Simulation summary

Within DFT (PBEsol), TaMoVCrC2 (space group P4mm) (-2% uniaxial strain along [110]) (remark: without LO-TO splitting) is found to have a highest zone-center phonon frequency of 705 cm-1.
Pb$_7$Si (space group R3m) was studied in DFT-LDA (remark: without LO-TO splitting), where its highest zone-center phonon frequency equals 275 cm-1.
Within PET-OMat-S (machine-learned potential), TaWMo$_4$ (space group Cmmm) (-2% biaxial strain parallel to (010)) (remark: without LO-TO splitting) is found to have a highest zone-center phonon frequency of 271 cm-1.
Within r2SCAN meta-GGA, BaSr3Mg2As4 (space group Cm) (on the lattice of BaSr3Mg2P4) (remark: without LO-TO splitting) is found to have a highest zone-center phonon frequency of 298 cm-1.
Ga$_2$SbBi (space group I-42d) (same cell size and shape as Al$_2$SbBi) was studied in MACE-MPA-0 (machine-learned potential) (remark: without LO-TO splitting), where its highest zone-center phonon frequency equals 190 cm-1.
LaPtCuGa (space group R3m) was studied in MACE-MPA-0 (machine-learned potential) (remark: without LO-TO splitting), where its highest zone-center phonon frequency equals 186 cm-1.
Sc$_2$CF$_2$ (space group R-3m) was studied in r2SCAN+D3(BJ) (remark: without LO-TO splitting), where its highest zone-center phonon frequency equals 686 cm-1.
Rb$_4$MgP$_2$ (space group R-3m) was studied in r2SCAN meta-GGA (remark: without LO-TO splitting), where its highest zone-center phonon frequency equals 473 cm-1.
Within PET-MAD-S 1.6 (machine-learned potential), Rb2AsCl5 (space group I4mm) (remark: without LO-TO splitting) is found to have a highest zone-center phonon frequency of 380 cm-1.
SrTiSi$_2$O$_7$ (space group Cmcm) (ε_[001] = +0.75%, uniaxial) was studied in DFT (PBEsol) (remark: without LO-TO splitting), where its highest zone-center phonon frequency equals 1224 cm-1.
Ti$_3$Cd$_2$ (space group R-3m) (same cell size and shape as Ti$_3$Al$_2$) was studied in DFT (PBEsol) (remark: without LO-TO splitting), where its highest zone-center phonon frequency equals 263 cm-1.
Within rVV10, CaGe$_3$S$_4$ (space group Pm) (+2.4% biaxial strain parallel to (010)) (remark: without LO-TO splitting) is found to have a highest zone-center phonon frequency of 257 cm-1.
Within PET-OMat-S (machine-learned potential), Cu2CdSiS2Te2 (space group C2) (remark: without LO-TO splitting) is found to have a highest zone-center phonon frequency of 441 cm-1.
ordered Si$_{0.5}$Ge$_{0.125}$Sn$_{0.375}$ (space group R3m) (+1% biaxial strain parallel to (0001)) was studied in PET-OMAD-S (machine-learned potential) (remark: without LO-TO splitting), where its highest zone-center phonon frequency equals 444 cm-1.
Within r2SCAN+rVV10, TiZrPtSe$_6$ (space group P312) (remark: without LO-TO splitting) is found to have a highest zone-center phonon frequency of 260 cm-1.
Within MACE-MPA-0 (machine-learned potential), InBNAs (space group R3m) (remark: without LO-TO splitting) is found to have a highest zone-center phonon frequency of 908 cm-1.